Computed values

r2SCAN meta-GGA gives a silicon-on-indium substitution (SiIn) (site 1 of 2) in CuZn3InS5 (P1) (1 in 4) a substitutional energy of 2.05 eV. HSE06 hybrid DFT predicts that the (001) surface plane of LiAlSi2O6 (C2/c) (4.9 Å film) has a theoretical bandgap energy of 4.51 eV.